Calculated properties

| Formula | Symmetry | System | Theory | Hole eff. mass (directional harmonic avg.) [m_0] | Maximum zone-centre vibrational frequency of the computational cell [cm⁻¹] |
|---|---|---|---|---|---|
| SnPtS4 | P3m1 | superlattice period 1 + 1 | r2SCAN+D3(BJ) | 1.189 | 366.8 |